Computed values

Scandium substituting for titanium (site 2 of 2) in Ti$_8$GaC$_4$ (C2/m) (1 out of 16) was studied in r2SCAN-L, where its mean density of states in a window of roughly ±0.4 eV centred on E$_F$ equals 0.608 states/eV per atom. Within DFT-r2SCAN, YC (C2/m) is found to have a V/N of 18.2 Å3/atom. A neutral Fe vacancy in MnFeBr4 (R-3m) (24-atom cell, from the pure elements) was studied in PET-OMat-S (machine-learned potential) (remark: doubtful: it includes the strain energy of another functional's geometry), where its defect formation enthalpy ΔH$_f$ equals 0.33 eV. Bi$_2$IBr$_5$ (P1) was studied in PBEsol+D3 (remark: doubtful: it includes the strain energy of another functional's geometry), where its ΔE$_{mix}$ vs. R$\bar{3}$ BiBr$_3$ and R$\bar{3}$ BiI$_3$ equals 3.202 meV/atom. Within r2SCAN+SOC, a neutral Al vacancy (site 3 of 6) in PtNiCu2Al6 (P3m1) (30-atom cell, from the pure elements) is found to have a defect formation enthalpy ΔH$_f$ of 1.77 eV. The neutral barium vacancy (site 2 of 2) in Ba$_3$Rh$_2$BiO$_9$ (P$\bar{3}$m1) (30-atom cell, chemical potentials of the pure elements) was studied in DFT-PBEsol, where its defect formation enthalpy ΔH$_f$ equals 7.50 eV. Nb$_4$Au (C2/m) was studied in DFT-PBEsol, where its Debye characteristic temperature from elastic data equals 300.7 K. NbW$_4$MoC$_6$ (P$\bar{6}$m2) was studied in DFT-HSE06, where its mean density of states in a window of roughly ±0.4 eV centred on E$_F$ equals 0.212 states/eV per atom. Within MACE-MPA-0 (machine-learned potential), the (001) surface of Rb$_2$K$_2$OBr$_2$ (I4/mmm) (thickness t = 8.6 Å) is found to have a γ$_{surf}$ of 0.11 J/m^2. Within DFT-r2SCAN, a neutral interstitial boron atom in Nb$_2$Mo$_3$ (R$\bar{3}$m) (35 atoms per supercell) is found to have a maximum atomic displacement in the host lattice of 0.377 Å. The (111) surface of Ba$_2$OsH$_6$ (Fm$\bar{3}$m) (thickness t = 4.6 Å) was studied in DFT-PBEsol, where its γ$_{surf}$ equals 0.42 J/m^2. The (100) surface of BeTl$_2$SiTe$_4$ (I$\bar{4}$2m) (thickness t = 8.3 Å) was studied in HISS+SOC, where its calculated minimum direct band gap equals 0.942 eV. Within DFT-PBEsol, Se substituting for Br (next to 2 Lu) in a sheet of LuScS2Br2 (1 in 12) is found to have an energy of substitution of 2.66 eV. Pa3As4 (I-43d) was studied in r2SCAN+D3(BJ)-ATM, where its mean density of states in a window of roughly ±0.4 eV centred on E$_F$ equals 1.624 states/eV per atom. Within PET-MAD-S 1.6 (machine-learned potential), BaPtGa$_3$ (I4mm) (remark: without LO-TO splitting) is found to have a highest Γ-point phonon frequency of 182 cm-1. Within DFT-PBEsol, orthorhombic La2SeSO2 (Cmc21) is found to have a formation energy from the elements of -2.69 eV/atom.